Simulation summary

crystal, symmetry, system, functional, result, experiment
2H-SnS2, -, "+1.5% shear, axes [11-20] and [1-100]", PBE+D3(BJ), wavenumber of the lowest-lying optical phonon at the Brillouin zone centre (negative if imaginary) 195.7 cm^-1; average high-frequency dielectric constant 8.062; orientationally averaged refractive index in the long-wavelength limit 2.839, "unstrained SnS2 (CdI2 type, P-3m1): refractive index = 2.72 (single crystal, at 2100 nm, in the basal plane, 300 K, reflectivity); unstrained SnS2 (P-3m1): electronic permittivity = 5.7 (along c, infrared reflectivity)"
AlGaCo2, #123, "ε_[110] = +3%, uniaxial", PET-OMat-S (machine-learned potential), wavenumber of the lowest-lying optical phonon at the Brillouin zone centre (negative if imaginary) 168.6 cm^-1, -